{"compound": "Ag5Cu3", "space_group": "C2/m", "method": "LDA", "calculated band gap [eV]": 0.00}
{"compound": "InAlBSb3", "space_group": "Imm2", "system": "(010) surface, 4.2 Å film", "method": "HISS", "calculated band gap [eV]": 1.25}
{"compound": "Ti2Pt2In", "space_group": "P4/mbm", "system": "(100) surface, 11.0 Å film", "method": "HSE06", "calculated band gap [eV]": 0.00}
{"compound": "Rb2AlInBi2H2", "space_group": "Pm", "method": "vdW-DF-cx", "remark": "doubtful: the gap is so narrow that the bands may be crossed or inverted", "calculated band gap [eV]": 0.12}
{"compound": "Mg2La8In(001) surface", "space_group": "C2/m", "system": "d_slab = 7.6 Å", "method": "HSE06", "calculated band gap [eV]": 0.00}
{"compound": "V6Mo5In", "space_group": "Immm", "method": "HSE12s", "calculated band gap [eV]": 0.00}
{"compound": "KGaPo2", "space_group": "I4/mcm", "method": "optB88-vdW", "calculated band gap [eV]": 0.32}
{"compound": "alpha-quartz SiO2", "space_group": "P3221", "system": "(0001) surface, 7.3 Å film", "method": "HSE06@PBE", "calculated band gap [eV]": 5.63, "expt.": "bulk SiO2 (quartz, P3121): band gap 9.0 eV (approximate)"}